| compound | symmetry | functional | result | expt. |
|---|---|---|---|---|
| TiGe | Pnma | DFT-r2SCAN | density 6.28 g/cm³; energy above competing phases 35 meV/atom; cohesive energy 4.91 eV/atom; states at Fermi level 0.22 per eV per atom | TiGe (orthorhombic, Pmm2): density = 5.86 g/cm³ |
| Bi₈Se₉ | R3̄m | r2SCAN+rVV10 | bulk modulus 35 GPa | - |